DFT results

r2SCAN+rVV10 gives the (121) face of AgCuZnSnTe4 [No. 82] a surface energy γ of 0.50 J m⁻².